Calculated properties

* unsupported 6-cation-layer ZrO2 (100) slab cleaved from the antipolar Pbca phase, indexed on a 10.1 × 5.3 × 5.1 Å cell, with 2 × (O replaced by NH) on each face per 27 Å² cell: r²SCAN+rVV10 (remark: not checked against measurements) surface stress component parallel to the 5.08 Å lattice vector (positive = tensile) -5.62 N/m, surface stress ⊥ 5.08 Å cell edge (+ tensile, − compressive) -1.19 N/m, magnitude of the surface shear stress along the 5.08 Å cell edge 0.00 N/m